First-principles data

Within GGA-PBEsol, a neutral Zr vacancy in Zr2In9 (P-3) (33-atom cell) is found to have a DOS within ~0.4 eV of EF of 0.412 states/eV per atom. Within GGA-PBEsol, the (110) surface of Mg2NbIr (F-43m) (18.0 Å film) is found to have a vacuum work function of 3.9 eV. Within HSE, Se-site Br (Br_Se) in KAg₃ZrSe₄ (#215) (on 1 of 16 sublattice sites) is found to have a theoretical largest energy gap near the Fermi level of 1.893 eV and a theoretical E_LUMO − E_HOMO of 0.000 eV. TaNb₂WTe₈ (#44) was studied in r2SCAN+rVV10, where its theoretical band gap equals 0.0 eV. Within EAM (force field), the (001) face of NiCu (#12) (17.0 Å thick) is found to have a specific surface energy of 1.7 J/m^2. Within N12, the (101̄0) face of Ni₂CuIn₂ (#164) (14.3 Å thick) is found to have a vacuum work function of 4.0 eV. Within GGA-PBEsol, the (010) face of CoCrP₂ (#11) (10.7 Å thick) is found to have a specific surface energy of 2.3 J/m^2. A neutral Ag interstitial in KAgCl3 (C2/c) (30-atom cell) was studied in TM, where its theoretical largest energy gap near the Fermi level equals 2.386 eV and its theoretical E_LUMO − E_HOMO equals 0.000 eV. Within r²SCAN, Zn-site Ga (Ga_Zn) in ZnIr₂Te₄ (#141) (on 1 of 4 sublattice sites) is found to have a unit cell dimension a of 7.989 Å, a length of lattice vector c of 11.30 Å, an average bond length at the dopant site (4 nearest neighbors) of 2.774 Å and a volume change per atom of 1.329 %. Within GGA-PBEsol, Ba₂CaS₃ (#71) is found to have a polycrystalline transverse sound velocity of 2.679 km s⁻¹ and an elastic Debye temperature θD of 289.6 K. Within r2SCAN+SOC, La₄GeTe₃ (#65) is found to have a DOS within ~0.4 eV of EF of 0.450 states/eV per atom. Within HSE, Ti substituting for Pt in Pt2B (P63/mmc) (1 in 16) is found to have a substitution energy of -1.4 eV. Within LDA, YO₂ (#12) (remark: doubtful: it includes the strain energy of another functional's geometry) is found to have a ΔHf of -3.4 eV per atom. A neutral Rh-site vacancy (V_Rh) in LaRhGa (#194) (24 atoms per supercell) was studied in AM05, where its DOS within ~0.4 eV of EF equals 0.832 states/eV per atom. Within HSE, the (110) face of Rb₂CuCl₂Br₂ (#64) (9.8 Å thick) is found to have an E_vac − E_CBM of 5.1 eV. Within GGA-PBEsol, Ag₁₄InSn (#123) is found to have a DOS within ~0.4 eV of EF of 0.282 states/eV per atom.